First-principles data

Q: What does LC-ωPBE-D3(BJ)/SMD//B3LYP-D4 with no outer waters give for the aqueous conversion of [Fe(C10H12N2O8)]²⁻ (distorted octahedral, quintet, ligand bound by 2 amine N and 4 carboxyl O) to [Fe(C10H12N2O8)(H2O)]²⁻ (octahedral, quintet, ligand bound by 2 amine N and 3 carboxyl O) (balanced by liquid water; ligand, in any protonation state: ethylenediaminetetraacetate) (remark: not checked against measurements)?
A: The standard-state Gibbs free energy change (25 °C) is 23.5 kJ mol⁻¹.

Task: estimate the RPBE//r2SCAN+rVV10 result for the reaction Cu* + Br* + CO(g) → Cu vacancy + CuBr(CO)(g) at a top Cu atom (originally bonded to 3 Br) on CuBr(110) facet (1.78 nm^2 surface supercell) (remark: not checked against measurements; the whole slab distorted, so it may not be the real surface).
Answer: energy of the overall reaction per atom removed -0.33 eV

Q: What does PBEsol ΔSCF on HSE06 geometries give for an O atom (bonded to 2 Si at 1.56 to 1.71 Å with an angle of 134°; 1.8 Å from the defect's centre; 5.9 Å into the amorphous SiO2 from the other interface) at an O vacancy (charge +2; 5.8 Å into the amorphous SiO2 from the interface) in a stack of orthorhombic-phase (100) Hf0.5Zr0.5O2 on top of a-SiO2 (remark: atoms' shifts narrowly missed their lab check; one small model of the interface; the alloy is an ordered stand-in; a final state kept from drawing electrons into an empty level; includes this model's interface dipole)?
A: The chemical shift of the O 1s line relative to its mean in defect-free orthorhombic Hf0.5Zr0.5O2 is 4.33 eV, the initial-state ΔEB of O 1s relative to the mean line in orthorhombic Hf0.5Zr0.5O2 without the defect is 3.01 eV and the O 1s final-state shift relative to the mean line of the defect-free orthorhombic Hf0.5Zr0.5O2 interior is 1.32 eV.

Task: estimate the PBEsol ΔSCF on r2SCAN+rVV10 geometries result for a C atom (bonded to 3 H and N; one of 3 alike) of intact adsorbed NMe3 on bare (100)-oriented germanium surface with asymmetric dimers in a primitive (2×2) pattern (θ = 0.78 nm⁻²).
Answer: C 1s core-level binding energy (CLBE, from the surface's pre-adsorption vacuum level, aligned to one measured peak) 290.87 eV

Q: What does PBE0-D3(BJ)//ωB97X-D3(BJ) give for the post-reaction adduct of the vapor-phase protonolysis Sc(N(CH3)2)3 + HCOOH → Sc(N(CH3)2)2(HCOO) + HN(CH3)2 (singlet spin state) (remark: not checked against measurements)?
A: The enthalpy relative to the separated reactants at 298 K is -261.5 kJ mol⁻¹.

Task: estimate the binary-encounter-Bethe (BEB) theory on G0W0 levels//ωB97X-D3(BJ) result for gaseous n-C3F7 (name: heptafluoropropyl radical) (remark: this method missed its lab check).
Answer: maximum of the total ionization cross section σ_ion(E) for electron collisions 12.3 Å²

Task: estimate the dielectric-dependent r2SCAN hybrid on r2SCAN geometries result for W substituting for Si at an a-type threading edge dislocation (TED) in carborundum (SiC) (No. 186) (4H, Burgers vector b = 1/3⟨11-20⟩, dislocation line ∥ [0001], (1-100) glide plane, most stable core found, one defect every 10.1 Å along the dislocation) (remark: the same calculation in r2SCAN missed its lab check in Si; may not be converged with the cell's size; a better reconstructed core would probably bind less).
Answer: dislocation binding energy with the Fermi level at the middle of the band gap, positive if attractive, defect charge +1 in the bulk and 0 at the dislocation core 3.93 eV

Task: estimate the HSE06 on r2SCAN geometries result for an O atom (bonded to 3 Ga; 3.42 Å from the defect) at interstitial H (charge -1; as a hydroxyl; nearest metals Ga at 2.3 Å, Ga at 2.5 Å, Ga at 2.6 Å, Ga at 2.7 Å and Ga at 2.9 Å) in In-Ga-O in the amorphous phase (In:Ga at. ratio 1:5) (remark: such values missed their lab check; a learned potential made the glass; metals trap two of the electrons, and in HSE06 such forms are almost never as stable as charge +1; includes a lasting rearrangement of the glass).
Answer: ¹⁷O quadrupole coupling constant (C_Q) 6.12 MHz

Q: What does LAK ΔSCF on r2SCAN geometries give for a metal with a share of the trapped electrons at interstitial H (charge -1; with two electrons trapped on metals) in amorphous In-Ga-Zn oxide (In:Ga:Zn = 4:1:1) (remark: not checked against measurements; a learned potential made the glass; without the cell's charged background, about 0.2 eV higher per unit of positive charge; most sites may ionize in a larger cell; some sites include a lasting rearrangement of the glass; most sites are probably less stable than at charge +1)?
A: The Zn 2p ⟨ΔEb⟩ over 4 Zn sites (zero at the mean Zn binding energy of the film without defects) is -0.30 eV, the lowest Zn 2p chemical shift from the mean zinc binding energy in the defect-free film (4 sites where the atom is zinc) is -0.51 eV and the Eb(Zn 2p, highest of 4 Zn sites) − Eb(Zn 2p, defect-free film mean) is -0.07 eV.

Task: estimate the HSE06 result for a substitutional Fe atom in cubic diamond (carbon) (charge +1, spin 1/2, about D2d symmetry, nucleus: C with 3 C at 1.51 Å and 1 Fe at 1.75 Å, 1.75 Å from the atom with the most spin, mean of 4 alike).
Answer: ¹³C hyperfine A-tensor eigenvalue closest to zero -22.1 MHz, intermediate-magnitude principal value of the ¹³C hyperfine tensor -23.4 MHz, principal ¹³C hyperfine coupling constant of largest magnitude -35.0 MHz and part of the ¹³C hyperfine constant a_iso due to core-electron spin polarization 9.55 MHz

Task: estimate the r2SCAN on HSE06 geometries result for Ga-site Mo in beta-gallium sesquioxide (No. 12) (charge +1, spin 1, on the Ga site with 6 O at a mean 2.00 Å, about C1 symmetry, nucleus: O with 2 Ga at 1.84 to 1.96 Å and 1 Mo at 2.03 Å, 2.03 Å from the atom with the most spin) (remark: in a test radical the isotropic part was over 25% off the all-electron value).
Answer: isotropic part of the ¹⁷O hyperfine tensor -7.17 MHz and ¹⁷O anisotropic hfi parameter (A∥ − a)/2 -3.71 MHz

Q: What does r2SCAN on HSE06 geometries give for Li on Zr's site in monoclinic ZrO2 (P21/c) (charge -2, spin 1/2, about C1 symmetry, nucleus: Zr with 7 O at 2.05 to 2.27 Å, 4.77 Å from the atom with the most spin) (remark: this charge is never the stable one; the isotropic part is numerically unsure by about 3 MHz; the isotropic part lacks core polarization; in a test radical the isotropic part was over 25% off the all-electron value)?
A: The ⁹¹Zr isotropic hyperfine coupling constant is -1.31 MHz.